B substituting for Hf in monoclinic hafnium dioxide in P21/c (charge +3, B relaxed off the site, like an interstitial beside a vacancy, no free-carrier scattering, 1e20 defects/cm³) was studied in PBEsol (partly with r²SCAN force constants) + T-matrix and Boltzmann transport (remark: the same calculation in r2SCAN missed its lab check on dopants that give free carriers; the host's anharmonic force constants fit less well than usual), where its average defect scattering rate of 1.5 THz phonons from mass contrast alone equals 0.91 ns⁻¹, its average defect scattering rate of 2 THz phonons from mass contrast alone equals 2.7 ns⁻¹, its average defect scattering rate of 3 THz phonons from mass contrast alone equals 14 ns⁻¹, its average defect scattering rate of 4 THz phonons from mass contrast alone equals 39 ns⁻¹, its average defect scattering rate of 6 THz phonons from mass contrast alone equals 52 ns⁻¹ and its average defect scattering rate of 8 THz phonons from mass contrast alone equals 16 ns⁻¹.
Within r²SCAN+rVV10, the band of the rock of CH3 bonded to N (the 3rd highest in wavenumber of 4 such; 5 modes per cell) at the reacting site after the step O-SiMe3* + SiH(NMe2)3 → O-SiH(NMe2)2* + SiMe3(NMe2) (earlier: SiMe3(NMe2) binds at O-H and loses NMe2 as HNMe2) on hydroxylated α-cristobalite SiO2(101) (single silanols, 4.9 OH/nm²) (1.6 nm² cell) (remark: such values missed their lab check in r2SCAN+rVV10; the product may have lower forms) is found to have an intensity-weighted band centre (harmonic) of 1133 cm⁻¹ and a harmonic frequency ω of the deuterated analog (D for H) of 868 cm⁻¹.